First-principles data

Within LC-ωPBE-D3(BJ)/SMD//B3LYP-D4, Ge-Ge scission by HF2⁻(aq) (Ge model cluster: Ge(OH)3-GeH3) (3 further explicit waters, etchant at 1 mol/L, associative path) (remark: this method missed its lab check) is found to have a Gibbs energy of the reactant complex relative to the separated reactants (25 °C) of 20.7 kJ/mol, a Gibbs energy of the first transition state relative to the separated reactants (Ge-F forms, 25 °C) of 48.1 kJ/mol, a Gibbs energy of the first intermediate relative to the separated reactants (adduct, 25 °C) of 40.8 kJ/mol, a Gibbs energy of the second transition state relative to the separated reactants (Ge-Ge breaks, 25 °C) of 156.8 kJ/mol, a Gibbs energy of the second intermediate relative to the separated reactants (with the bond broken and a new group on the center, 25 °C) of 149.8 kJ/mol and a Gibbs energy of the third transition state relative to the separated reactants (H transfer, 25 °C) of 143.4 kJ/mol. Within r2SCAN with HSE06 band edges, a C substitutional on Hf in ferroelectric orthorhombic HfO2 (remark: a charge may not be stable) is found to have a zero phonon line (hole capture at charge -3) of 4.77 eV, a relaxation energy (hole capture at charge -3) of 1.38 eV, a mean phonon energy (hole capture at charge -3) of 80 meV, a classical barrier to nonradiative capture (hole capture at charge -3) of 2.07 eV and an emission width at 300 K (hole capture at charge -3) of 0.82 eV. Within PBEsol (partly with r2SCAN force constants) + T-matrix and Boltzmann transport, H on C's site in 3C-SiC in F-43m (neutral, 1 unpaired electron, H relaxed off the site, 1e20 defects/cm³) (remark: the same calculation in r2SCAN missed its lab check; leaves out scattering by the defect's spin or reorientation; may not be converged in the phonon mesh; from a small supercell, whose images affect the defect strongly) is found to have a lattice thermal conductivity at 300 K (with only the defect's mass change) of 456 W/(m K) and a lattice thermal conductivity at 300 K (with only the defect's force-constant change) of 167 W/(m K). a free-standing (011) slab of nonpolar orthorhombic (Pbcn) ZrO2 with 3 cation layers (indexed on a 5.0 × 5.6 × 5.2 Å cell, bare) was studied in r2SCAN+rVV10 (remark: not checked against measurements; the Pbcn crystal isn't quite a minimum; the film left that phase as it relaxed, and what it became depends on the search), where its excess energy per surface area (mean of both faces, relative to the crystal) equals 1.621 J/m², its energy relative to the bulk monoclinic (P21/c) phase equals 1438.7 meV per cation and its magnitude of the difference between its faces' vacuum levels equals 0.00 eV. Within r2SCAN with HSE06 band edges, Ti in an interstitial position in w-InN (remark: a lower state may be missing; a further charge may be stable; this method missed its lab check) is found to have a highest stable charge of 4 e and a lowest stable charge of 0.00 e. the Si-N cleavage reaction in silicon nitride wet etching by aqueous HF2⁻ (model cluster Si(OH)3-NH2) (3 further explicit waters, etchant at 1 mol/L, associative path) was studied in DLPNO-CCSD(T)/CBS//B3LYP-D4 plus ωB97M-V/SMD solvation (remark: this method missed its lab check; ωB97M-V's Si-N barriers are far below those from measured etch rates), where its Gibbs energy barrier at 25 °C (largest rise from the reactants or any minimum reached first) equals 39.1 kJ/mol and its log10 of the Eyring rate per bond in s⁻¹ (25 °C, 1 mol/L of etchant) equals 5.9. Within r2SCAN+rVV10, wurtzite Zn0.67Mg0.33O with lanthanum substituted on 8.33% of cation sites and a compensating cation-vacancy concentration of 4.17% of cation sites (stress-free, one quasi-random Zn26Mg16La4O48 cell) (remark: this method missed its lab check) is found to have an optical permittivity perpendicular to c of 3.68 and an optical permittivity along c of 3.77. self-trapped holes (a peroxide at charge +2) in amorphous In-Ga-Zn oxide (In:Ga:Zn = 2:1:2) was studied in HISS (remark: a learned potential made the glass; not checked against measurements, and a related check on crystals missed), where its standard deviation over sites at the top of the valence band of the transition level (+2/0) equals 0.29 eV and its standard deviation over sites at the top of the valence band of the transition level above valence band (+2/0) equals 0.32 eV. Within rev-vdW-DF2, bond cleavage in CH3NH2* yielding CH3NH* and H* on the Mo/N-terminated (001) facet of β-phase Mo2N (remark: not checked against measurements) is found to have a reaction energy (each species adsorbed separately) of -0.21 eV. Within r2SCAN+rVV10, a (11-20) slab in vacuum with 7 cation layers cleaved from bulk wurtzite AlN (space group P6_3mc) (bare) (remark: not checked against measurements) is found to have a mean bond length in cation layer 1 (counted from the surface, mean of both faces) of 1.807 Å, a mean bond length in cation layer 2 (counted from the surface, mean of both faces) of 1.883 Å, a mean bond length in cation layer 3 (counted from the surface, mean of both faces) of 1.893 Å and a mean bond length in cation layer 4 (counted from the surface, mean of both faces) of 1.887 Å. Within r2SCAN-D4/SMD//B3LYP-D4, the aqueous reaction Zn(OH)(H2O)2-OZn(OH)(H2O)2 + HF (Zn-O scission, cluster model of In, Ga, Zn or Sn oxide, e.g. IGZO, ITO) (3 further explicit waters, etchant at 1 mol/L, an alternative to the lowest path found, a path on which the metal first binds the new group) (remark: this method missed its lab check; the metal has fewer neighbors than in many solids, so may react far more easily than its film; the metal may hold too few waters; ωB97M-V's barriers on metals are below measured ones; forms with a further bridge, which can be much lower, were left out) is found to have a Gibbs energy barrier at 25 °C (largest rise from the reactants or any minimum reached first) of 38.5 kJ/mol. The reaction Hf(MeCp)2Me(OMe) → Hf(MeCp)2(OMe)* + Me* (Hf(MeCp)2Me(OMe) = methoxo(methyl)bis(methylcyclopentadienyl)hafnium) at a full inhibitor layer of acetylacetone (enol) (bound by Hacac → C5H7O2* + ½ H2; 2.7 per nm²), less one molecule per cell, on clean (111) surface of copper (1.48 nm² cell) was studied in r2SCAN+rVV10 (remark: not checked against measurements; the inhibitors move aside, over an unknown barrier), where its reaction energy (from the separated reactants to the adsorbed products) equals -0.58 eV. CaF2-type PtAl2 (r2SCAN structure) was studied in PBEsol + Boltzmann transport with a constant mean free path (remark: the same calculation in r2SCAN missed its lab check), where its ordinary weak-field Hall coefficient at 295 K (negative if electron-like) equals 0.511 ×10⁻¹⁰ m³/C. Within rev-vdW-DF2 on r2SCAN+rVV10 geometries, the reaction Si-H + HCl → Si-Cl + H2 of one molecule with one Si-H bond in amorphous hydrogenated silicon carbide (a-SiC:H) containing 42 at.% hydrogen (Si40C44H60 model) (at one 1.48 Å bond picked as typical, with the attacked Si bonded to H at 1.48, C at 1.85, C at 1.87 and C at 1.89 Å, and the leaving H to 1 Si) (remark: the same calculation in r2SCAN+rVV10 missed its lab check on reaction energies; the glass is a bond-switching model) is found to have a reaction energy (from the free gas and the empty glass, with the by-product removed to the gas, negative if favourable) of -0.56 eV. dissociation of adsorbed OSiO into SiO* and O* on Si-terminated CoSi2(111) was studied in optB88-vdW//rev-vdW-DF2 (remark: the same calculation in rev-vdW-DF2 missed its lab check), where its activation barrier from the adsorbed reactant equals 1.35 eV. Within rev-vdW-DF2, an ordered monolayer of the phosphonic acid C10H6F17O3P (R-PO(OH)2 → RPO3* + H2, R = 1H,1H,2H,2H-perfluorodecyl) on bare TiN(100) (2.8 molecules per nm², 1 per cell) (remark: not checked against measurements) is found to have a reaction energy per molecule (from the uncoated surface and the gas, negative if favourable) of -3.75 eV, a reaction energy per area (from the uncoated surface and the gas, negative if favourable) of -10.5 eV/nm² and a work function of the uncoated surface of 3.20 eV.